* amorphous SiO2 with 4.1 OH per nm², reaction O-H* + HfCp(OMe)3 → O-Hf(C5H5)(OMe)2* + MeOH (HfCp(OMe)3 = (cyclopentadienyl)trimethoxohafnium) at a full inhibitor layer of acetic acid (bound by AcOH + OH* → C2H3O2* + H2O; 3.4 per nm²), less one molecule per cell,, 1.45 nm² cell: rev-vdW-DF2//r²SCAN+rVV10 (remark: not checked against measurements; one patch of a glass that a learned potential made; the slab has a lower form) saddle-point energy relative to the isolated reactants -0.47 eV, activation barrier from the adsorbed state 0.42 eV, inhibitor-induced shift in transition-state energy (inhibited minus uninhibited surface, each at its best site) 0.52 eV, reaction energy to the adsorbed products, relative to the separated reactants -1.06 eV, reaction energy between isolated reactants and isolated products -0.61 eV
* bare Ru(0001), reaction [C4H9S]* + Hf(NEtMe)4 → NEtMe* + [C4H9S]Hf(NEtMe)3 (Hf(NEtMe)4 = tetrakis(ethylmethylamido)hafnium) at a full inhibitor layer of butanethiol (bound by BuSH → C4H9S* + ½ H2; 5.7 per nm²), less one molecule per cell,, 1.57 nm² cell: rev-vdW-DF2//r²SCAN+rVV10 (remark: not checked against measurements; from a constrained structure, not a true saddle) saddle-point energy relative to the isolated reactants 5.62 eV, activation barrier from the adsorbed state 6.25 eV
* clean W(110), reaction Hf(NMe2)4 → Hf(NMe2)3* + NMe2* (Hf(NMe2)4 = tetrakis(dimethylamido)hafnium) at a full inhibitor layer of p-toluidine (bound by toluidine → C7H8N* + ½ H2; 2.0 per nm²), 1.48 nm² cell: rev-vdW-DF2//r²SCAN+rVV10 (remark: not checked against measurements; an unconfirmed saddle; the inhibitors move aside, over an unknown barrier) saddle-point energy relative to the isolated reactants 1.46 eV, activation barrier from the adsorbed state 2.29 eV, inhibitor-induced shift in transition-state energy (inhibited minus uninhibited surface, each at its best site) 4.47 eV
* amorphous Si3N4 with 4.3 NH2 and 4.3 NH per nm², reaction [C2H3O2]* + HfCp(OMe)3 → OMe* + [C2H3O2]Hf(C5H5)(OMe)2 (HfCp(OMe)3 = (cyclopentadienyl)trimethoxohafnium) at a full inhibitor layer of acetic acid (bound by AcOH + NH2* → C2H3O2* + NH3; 4.3 per nm²), less one molecule per cell,, 1.16 nm² cell: r²SCAN+rVV10 (remark: not checked against measurements; its edge-sharing tetrahedra may be unusually reactive; one patch of a glass that a learned potential made; the slab has a lower form) saddle-point energy relative to the isolated reactants 0.58 eV, activation barrier from the adsorbed state 1.59 eV, reaction energy to the adsorbed products, relative to the separated reactants -1.15 eV, reaction energy between isolated reactants and isolated products -0.35 eV
* a-Al2O3 with a surface OH coverage of 7.2 per nm², reaction O-[C4H12NSi]* + Mo(NtBu)2(NMe2)2 → O-Mo(NtBu)2(NMe2)* + [C4H12NSi]NMe2 (Mo(NtBu)2(NMe2)2 = bis(tert-butylimido)bis(dimethylamido)molybdenum) at a full inhibitor layer of bis(dimethylamino)dimethylsilane (bound by SiMe2(NMe2)2 + H* → SiC4H12N* + C2H7N; 1.8 per nm²), less one molecule per cell,, 1.11 nm² cell: rev-vdW-DF2//r²SCAN+rVV10 (remark: not checked against measurements; an unconfirmed saddle; one patch of a glass that a learned potential made; other bonds change too; the slab has a lower form) saddle-point energy relative to the isolated reactants 0.66 eV